crystal & case & method & remark & scatter (1σ) of the core-level Ga 2p binding-energy shift (over 10 sites where that is Ga) [eV] \\
\hline
amorphous ternary oxide containing indium and gallium in a mole ratio of 3 to 1 & nearest metal to an H on metal at an O vacancy holding one H (charge +1) & HSE06 ΔSCF on r²SCAN geometries & not checked against measurements; a learned potential made the glass; some sites aren't minima in HSE06; some sites include a lasting rearrangement of the glass & 0.22 \\